HSE06 run on m-Hf0.5Zr0.5O2 (P21/c), stress-free, Hf16Zr16O64 SQS supercell, one configuration finished: mean static relative permittivity at constant strain = 18.1, lowest principal clamped static permittivity ε^S = 15.2, intermediate principal static dielectric constant at constant strain = 18.6, maximum principal value of the clamped static dielectric tensor (constant strain) = 20.4
PBEsol run on polar orthorhombic HfO2 (space group Pca2₁), (011) thin film under -2% biaxial strain (remark: not checked against measurements) finished: mean static relative permittivity at constant strain = 21.2, through-thickness static dielectric constant at fixed strain = 23.0, one third of the trace of the optical dielectric tensor = 5.15, low-frequency dielectric constant along [100], the long axis, at constant strain = 18.5, static dielectric constant along b at fixed strain = 23.8, ε33^S (static, polar axis c) = 21.2
r2SCAN run on indium and niobium co-doped ZrO2, monoclinic P21/c polymorph, 6.25% and 6.25% of cation sites respectively, stress-free, Zr28In2Nb2O64 SQS supercell, one configuration finished: mean static relative permittivity at constant strain = 21.0, lowest principal clamped static permittivity ε^S = 16.9, intermediate principal static dielectric constant at constant strain = 22.2, maximum principal value of the clamped static dielectric tensor (constant strain) = 23.8
PBEsol run on polar orthorhombic (Pca21) ZrO2 with Gd on 18.8% of the cation sites and compensating vacancies on 4.69% of the O sites, stress-free, one quasi-random Zr26Gd6O61 cell (remark: the polar phase is strongly distorted; a more distorted form of the stress-free polar phase is lower) finished: mean static relative permittivity at constant strain = 29.5, low-frequency dielectric constant along [100], the long axis, at constant strain = 24.8, static dielectric constant along b at fixed strain = 28.4, ε33^S (static, polar axis c) = 35.3
PBEsol run on polar o-ZrO2 co-doped on the cation sublattice with In (3.12%) and Nb (3.12%), stress-free, Zr30InNbO64 SQS supercell, one configuration finished: mean static relative permittivity at constant strain = 26.7, low-frequency dielectric constant along [100], the long axis, at constant strain = 23.0, static dielectric constant along b at fixed strain = 29.3, ε33^S (static, polar axis c) = 27.9
r2SCAN run on ZrO2:Ge (polar orthorhombic, Pca2_1) with Ge on 3.12% of cation sites and 1.56% of O sites vacant, the vacancies uncompensated, stress-free, Zr31GeO63 SQS supercell, one configuration (remark: not checked against measurements) finished: mean static relative permittivity at constant strain = 26.1, one third of the trace of the optical dielectric tensor = 5.06, low-frequency dielectric constant along [100], the long axis, at constant strain = 22.9, static dielectric constant along b at fixed strain = 27.4, ε33^S (static, polar axis c) = 27.9
LDA run on coherent rutile TiO2/ZrO2 multilayer with periodic (100) stacking, 2 and 2 cation planes in turn, stress-free, space group Pc, the ideal rutile cell's axes, single domain at 0 K and fixed strain (remark: the same calculation in r2SCAN+rVV10 missed its lab check; the cell is polar, so this may be a frozen ferroelectric's response; undoped rutile TiO2 comes out much too soft) finished: average static dielectric constant = 42.9, zero-frequency relative permittivity along the layer normal = 43.1, εa(0) = 43.1, static permittivity εb = 46.9, static εr along c = 38.7
r2SCAN run on lanthanum-doped tetragonal HfO2 (space group P42/nmc) with La on 12.5% of its cation sites and compensating vacancies on 3.12% of its O sites, stress-free, Hf28La4O62 SQS supercell, one configuration (remark: the same calculation in r2SCAN+rVV10 missed its lab check; the tetragonal cell is distorted, and is tetragonal only on average; linear only in small fields; nearer to cubic than to tetragonal) finished: mean static relative permittivity at constant strain = 31.2, lowest principal clamped static permittivity ε^S = 26.3, intermediate principal static dielectric constant at constant strain = 28.5, maximum principal value of the clamped static dielectric tensor (constant strain) = 38.8
PBEsol run on barium-doped tetragonal Hf0.5Zr0.5O2 (space group P42/nmc) with Ba on 3.12% of its cation sites and compensating vacancies on 1.56% of its O sites, epitaxially strained to the (001) plane of the polar phase at 0% biaxial strain, in its own lowest-energy orientation, single Zr16Hf15BaO63 SQS (remark: the same calculation in r2SCAN+rVV10 missed its lab check; the tetragonal cell is distorted, and is tetragonal only on average) finished: mean static relative permittivity at constant strain = 35.4, strain-clamped static relative permittivity normal to the film, fourfold axis perpendicular to the film normal = 36.8, lowest principal clamped static permittivity ε^S = 31.9, intermediate principal static dielectric constant at constant strain = 36.7, maximum principal value of the clamped static dielectric tensor (constant strain) = 37.6
r2SCAN run on polar orthorhombic (Pca21) Hf0.5Zr0.5O2 with Sm on 18.8% of the cation sites and compensating vacancies on 4.69% of the O sites, stress-free, Hf13Zr13Sm6O61 SQS supercell, one configuration (remark: the polar phase is strongly distorted; a more distorted form of the stress-free polar phase is lower) finished: mean static relative permittivity at constant strain = 26.2, low-frequency dielectric constant along [100], the long axis, at constant strain = 21.9, static dielectric constant along b at fixed strain = 25.6, ε33^S (static, polar axis c) = 31.2
r2SCAN run on polar orthorhombic (Pca21) HfO2 with Sr on 3.12% of the cation sites and compensating vacancies on 1.56% of the O sites, (001) film, -1% biaxial strain, one Hf31SrO63 SQS (remark: not checked against measurements) finished: mean static relative permittivity at constant strain = 20.8, through-thickness static dielectric constant at fixed strain = 22.0, one third of the trace of the optical dielectric tensor = 4.66, low-frequency dielectric constant along [100], the long axis, at constant strain = 18.7, static dielectric constant along b at fixed strain = 21.7, ε33^S (static, polar axis c) = 22.0
PBEsol run on ZrO2, tetragonal, S.G. P42/nmc, cation sites 12.5% Al and 6.25% Mo, stress-free, Zr26Al4Mo2O64 SQS supercell, one configuration (remark: the same calculation in r2SCAN+rVV10 missed its lab check; the tetragonal cell is distorted, and is tetragonal only on average) finished: mean static relative permittivity at constant strain = 32.0, lowest principal clamped static permittivity ε^S = 20.8, intermediate principal static dielectric constant at constant strain = 32.6, maximum principal value of the clamped static dielectric tensor (constant strain) = 42.6
LDA run on perovskite BaTiO3 supercell of 8 formula units with 1 Ba removed and 2 H added interstitially, most favorable arrangement found, cell and ions relaxed, space group P1, pseudo-cubic axes with a ≤ b ≤ c, monodomain fixed-strain response at 0 K (remark: the same calculation in r2SCAN+rVV10 missed its lab check; the cell is polar, so this may be a frozen ferroelectric's response) finished: average static dielectric constant = 56.6, εa(0) = 95.7, static permittivity εb = 39.2, static εr along c = 35.0
PBEsol run on tetragonal (P42/nmc) HfO2 with Ca on 3.12% of the cation sites and compensating vacancies on 1.56% of the O sites, clamped to the polar phase's (001) plane at -3% biaxial strain, in its own lowest orientation, one quasi-random Hf31CaO63 cell (remark: the same calculation in r2SCAN+rVV10 missed its lab check) finished: mean static relative permittivity at constant strain = 59.7, static εr normal to the film (constant strain, C4 axis along the film normal) = 19.2, lowest principal clamped static permittivity ε^S = 19.1, intermediate principal static dielectric constant at constant strain = 61.1, maximum principal value of the clamped static dielectric tensor (constant strain) = 99.1
LDA run on Ruddlesden-Popper Sr3Ti2O7, (001) film at -1% biaxial strain, space group I4/mmm, the ideal Ruddlesden-Popper cell's axes a ≤ b, single domain at 0 K and fixed strain (remark: the same calculation in r2SCAN+rVV10 missed its lab check; its symmetry isn't settled) finished: average static dielectric constant = 61.9, static εr perpendicular to the film surface = 29.8, εa(0) = 77.9, static permittivity εb = 77.9, static εr along c = 29.8
LDA run on rutile phase of TiO2, (100) film at -2% biaxial strain, space group Pnnm, the ideal rutile cell's axes, single domain at 0 K and fixed strain (remark: the same calculation in r2SCAN+rVV10 missed its lab check; undoped rutile TiO2 comes out much too soft) finished: average static dielectric constant = 155, static εr perpendicular to the film surface = 176, εa(0) = 176, static permittivity εb = 110, static εr along c = 180
r2SCAN+rVV10 run on lanthanum- and aluminum-doped Pca2_1 ZrO2 with the two dopants on 3.12% and 3.12% of the cation sites respectively and 1.56% of the O sites vacant for charge compensation, stress-free, Zr30LaAlO63 SQS supercell, one configuration finished: mean static relative permittivity at constant strain = 25.2, low-frequency dielectric constant along [100], the long axis, at constant strain = 22.2, static dielectric constant along b at fixed strain = 25.7, ε33^S (static, polar axis c) = 27.8
r2SCAN+rVV10 run on ZrO2, tetragonal, S.G. P42/nmc, cation sites 12.5% Gd and 12.5% Nb, stress-free, Zr24Gd4Nb4O64 SQS supercell, one configuration (remark: this method missed its lab check) finished: mean static relative permittivity at constant strain = 35.8, lowest principal clamped static permittivity ε^S = 23.1, intermediate principal static dielectric constant at constant strain = 41.0, maximum principal value of the clamped static dielectric tensor (constant strain) = 43.3
r2SCAN run on HfO2:Ce (6.25 cat%) in the monoclinic P21/c phase, epitaxially strained to the (001) plane of the polar phase at -1% biaxial strain, in its own lowest-energy orientation, single Hf30Ce2O64 SQS (remark: not checked against measurements) finished: mean static relative permittivity at constant strain = 18.1, out-of-plane static dielectric constant (constant strain, long axis parallel to the film normal, twofold axis perpendicular to it) = 15.7, one third of the trace of the optical dielectric tensor = 4.70, lowest principal clamped static permittivity ε^S = 15.2, intermediate principal static dielectric constant at constant strain = 19.2, maximum principal value of the clamped static dielectric tensor (constant strain) = 20.0
LDA run on monoclinic (P21/c) ZrO2 with Y on 12.5% of the cation sites and compensating vacancies on 3.12% of the O sites, with the dopants filling adjacent cation planes in turn, normal to the polar phase's a axis, stress-free, Zr28Y4O62 cell finished: mean static relative permittivity at constant strain = 18.7, one third of the trace of the optical dielectric tensor = 5.10, lowest principal clamped static permittivity ε^S = 15.8, intermediate principal static dielectric constant at constant strain = 19.5, maximum principal value of the clamped static dielectric tensor (constant strain) = 20.9
r2SCAN run on monoclinic (P21/c) Hf0.5Zr0.5O2 with Fe on 18.8% of the cation sites and compensating vacancies on 4.69% of the O sites, stress-free, one quasi-random Hf13Zr13Fe6O61 cell (remark: an electronic state is unsure) finished: mean static relative permittivity at constant strain = 19.2, lowest principal clamped static permittivity ε^S = 16.7, intermediate principal static dielectric constant at constant strain = 20.3, maximum principal value of the clamped static dielectric tensor (constant strain) = 20.6
r2SCAN run on Y-doped monoclinic Hf0.5Zr0.5O2 (P21/c) with Y on 6.25% of cation sites and charge-compensating vacancies on 1.56% of O sites, epitaxially strained to the (001) plane of the polar phase at -1% biaxial strain, in its own lowest-energy orientation, single Hf15Zr15Y2O63 SQS (remark: not checked against measurements) finished: mean static relative permittivity at constant strain = 18.0, out-of-plane static dielectric constant (constant strain, long axis parallel to the film normal, twofold axis perpendicular to it) = 15.7, one third of the trace of the optical dielectric tensor = 4.64, lowest principal clamped static permittivity ε^S = 15.3, intermediate principal static dielectric constant at constant strain = 19.0, maximum principal value of the clamped static dielectric tensor (constant strain) = 19.5
LDA run on tetragonal (P42/nmc) ZrO2 with Sc on 12.5% of the cation sites and Nb on 12.5% of the cation sites, stress-free, one quasi-random Zr24Sc4Nb4O64 cell (remark: the same calculation in r2SCAN+rVV10 missed its lab check) finished: mean static relative permittivity at constant strain = 40.3, lowest principal clamped static permittivity ε^S = 22.2, intermediate principal static dielectric constant at constant strain = 46.0, maximum principal value of the clamped static dielectric tensor (constant strain) = 52.6
r2SCAN run on tetragonal (P42/nmc) ZrO2 with Al on 6.25% of the cation sites and compensating vacancies on 1.56% of the O sites, clamped to the polar phase's (001) plane at +1% biaxial strain, in its own lowest orientation, one quasi-random Zr30Al2O63 cell (remark: the same calculation in r2SCAN+rVV10 missed its lab check; the tetragonal cell is distorted, and is tetragonal only on average; functionals disagree widely) finished: mean static relative permittivity at constant strain = 18.1, strain-clamped static relative permittivity normal to the film, fourfold axis perpendicular to the film normal = 20.0, lowest principal clamped static permittivity ε^S = 14.7, intermediate principal static dielectric constant at constant strain = 19.0, maximum principal value of the clamped static dielectric tensor (constant strain) = 20.5